First-principles data

α-In$_2$Se$_3$-type AlInSe$_3$ QL, atomic order Se-Al-Se-In-Se (bottom first), reference: polar form with bottom tetrahedral metal, AbCaB configuration with both cations octahedral and the middle anion centred, at the polar form's lattice constant by r2SCAN+rVV10 (remark: not checked against measurements) -> energy relative to the polar form 335.28 meV per 5-atom cell
α-In$_2$Se$_3$-type GaInS$_3$ QL, atomic order S-Ga-S-In-S (bottom first), reference: polar form with bottom tetrahedral metal, AbCaB configuration with both cations octahedral and the middle anion centred, at the polar form's lattice constant by r2SCAN+rVV10 (remark: not checked against measurements) -> energy relative to the polar form 536.28 meV per 5-atom cell